r2SCAN+U gives RbV2F6 [Imma] a net spin moment of 0.6 μB per atom. r2SCAN+rVV10 predicts that PdRbCl3 [Pm-3m] has a largest site-resolved magnetic moment of 0.70 μ_B, a spontaneous magnetization of 0.00 T and a FM stabilisation energy against the most favourable competing order of -38 meV per magnetic atom. DFT-HSE06 predicts that Lu2HfO5 [Cmcm] has a calculated min. direct gap of 5.89 eV. DFT-r2SCAN gives HgF2 [I-4m2] a ΔH_f of -1.4 eV atom⁻¹. In the lab, HgF2 (Fm-3m) shows a formation enthalpy of -422.58 kJ/mol (298 K). DFT-r2SCAN gives NiTaB2 [Pnma] a direction-averaged CLTE at room temperature (full QHA with r2SCAN) of 6.5 ppm/°C and a r²SCAN fraction of the positive part of CTE(300 K) compensated by modes with γ_i < 0 of 0.0 %. DFT-r2SCAN gives InPt5EuP2 [P4/mmm] a largest site-resolved magnetic moment of 6.71 μ_B, a spontaneous magnetization of 0.00 T, a spin polarization ratio at the Fermi energy (absolute value) of 0.0 % and a FM stabilisation energy against the most favourable competing order of -1 meV per magnetic atom. DFT-r2SCAN gives PbLiF3 [P63] a crystal density of 7.08 g cm⁻³, a decomposition energy (negative if stable) of 33 meV per atom and a cohesive energy per atom of 4.18 eV atom⁻¹. r2SCAN+rVV10 gives HfPbCl6 [P-31c] a crystal density of 4.56 g cm⁻³, a decomposition energy (negative if stable) of 12 meV per atom and a cohesive energy per atom of 4.10 eV atom⁻¹. r2SCAN+rVV10 gives In3Hg2Ag3Te8 [P-4] a ΔH_f of -0.3 eV atom⁻¹. DFT-r2SCAN predicts that CuRhBa2As2 [Pmmn] has a calculated energy band gap of 0.0 eV. r2SCAN+U predicts that MnSr4O5 [R3m] has a largest site-resolved magnetic moment of 3.80 μ_B, a spontaneous magnetization of 0.00 T and a FM stabilisation energy against the most favourable competing order of -56.6 meV per magnetic atom. diffusion Monte Carlo on cohesion (with LDA's fixed nodes, against r2SCAN) predicts that cristobalite-type BPO4 [I-4] has a ΔE_coh (DMC − DFT) of 0.00 eV atom⁻¹. DFT-r2SCAN gives CuCsF5 [Cmc21] a crystal density of 3.95 g cm⁻³, a decomposition energy (negative if stable) of 7 meV per atom and a cohesive energy per atom of 3.17 eV atom⁻¹. r2SCAN+rVV10 predicts that As2Te3 [Pnma] has a net spin moment of 0.0 μB per atom. G0W0@HSE06 gives MnCdO2 [R-3m] (start: HSE06) a bandgap from single-shot GW on top of HSE06 of 1.54 eV, a minimum spin-conserving direct band gap (HSE06+G0W0) of 1.55 eV, a spin splitting of the conduction band edge (HSE06+G0W0) of 0.00 eV and an exchange splitting of the valence band maximum from G0W0 on top of HSE06 of 0.00 eV. r2SCAN+U gives CrAg2F6 [C2/m] a mean atomic volume of 14 Å^3/atom. DFT-r2SCAN gives ScMnCo2C [P4/mmm] a net spin moment of 0.0 μB per atom. DFT-r2SCAN predicts that CrMoB4 [R-3m] (no spin) has a rigidity modulus of 239 GPa and an elastic modulus (E) of 565 GPa. r2SCAN+U predicts that K3Cu2Mn2F12 [P2] has a largest site-resolved magnetic moment of 4.08 μ_B, a spontaneous magnetization of 0.31 T and a FM stabilisation energy against the most favourable competing order of 31.6 meV per magnetic atom. r2SCAN+U gives Co3B2O6 [Pnnm] a ΔH_f of -1.9 eV atom⁻¹. DFT-r2SCAN gives Os3Ni2Ti3Hf2 [Immm] a mean atomic volume of 15 Å^3/atom. r2SCAN+U gives MoMgLa2O6 [P-1] a crystal density of 6.47 g cm⁻³ and a decomposition energy (negative if stable) of -8 meV per atom. DFT-r2SCAN gives Co2Ni2PdZn5 [P4/mmm] a net spin moment of 0.3 μB per atom. DFT-PBE gives spinel Cr2CuS4 a crystal density of 4.12 g cm⁻³, a decomposition energy (negative if stable) of -36 meV per atom, a cohesive energy per atom of 4.07 eV atom⁻¹ and a DOS(E_F) of 0.32 per eV per atom.